Computed values

PBEsol ΔSCF on r2SCAN+rVV10 geometries run on clean (0001) face of Al2O3 in the alpha phase, surface Al atom (bonded to 3 O, and to C of the adsorbate; 0.4 Å above the adsorbate-free surface's top heavy atom; one of 2 alike) beside intact adsorbed AlMe2Cl, adsorbed at an areal density of 0.73/nm² (remark: its lab check passed, but had no case like this) finished: aluminum 2p3/2 core-electron binding energy shift (ΔCEBE) from the same level in the substrate = 0.32 eV
RPBE ΔSCF on r2SCAN+rVV10 geometries run on bare NiAl (110) substrate, surface Al atom (bonded to 6 Ni and 2 Al, and to F and C of the adsorbate; 0.5 Å above the adsorbate-free surface's top heavy atom) beside reacted CF (split into C (on Al and Ni) and F (on Al)), adsorbed at an areal density of 1.08/nm² (remark: its lab check passed, but had no case like this; other products may be lower) finished: aluminum 2p3/2 core-electron binding energy shift (ΔCEBE) from the same level in the substrate = 0.39 eV
r2SCAN ΔSCF on r2SCAN+rVV10 geometries run on bare RuAl(110), surface Al atom (bonded to 6 Ru and 3 Al, and to S of the adsorbate; level with the adsorbate-free surface's top heavy atom) beside reacted H2S (split into S (on Al and Ru) and 2 × H (on Ru)), coverage 1.00 per nm² (remark: its lab check passed, but had no case like this; other products may be lower) finished: aluminum 2p3/2 core-electron binding energy shift (ΔCEBE) from the same level in the substrate = 0.53 eV, Al 2p3/2 initial-state shift vs. the substrate line = 0.64 eV, final-state term of ΔEB(Al 2p3/2) relative to the substrate peak = -0.11 eV
r2SCAN ΔSCF on r2SCAN+rVV10 geometries run on AlN(0001) with 75% F coverage relative to the top-layer Al sites, surface Al atom (bonded to 3 N and 2 F; 1.7 Å below the adsorbate-free surface's top heavy atom) beside reacted SiCl4 (split into Cl3Si (on F) and Cl (on Al)), adsorbed at an areal density of 1.00/nm² (remark: its lab check passed, but had no case like this; the slab has an unscreened polarization field; the slab's own field lowers the top's lines by roughly 0.55 eV against the substrate's; other products may be lower) finished: aluminum 2p3/2 core-electron binding energy shift (ΔCEBE) from the same level in the substrate = 0.92 eV, Al 2p3/2 initial-state shift vs. the substrate line = 0.63 eV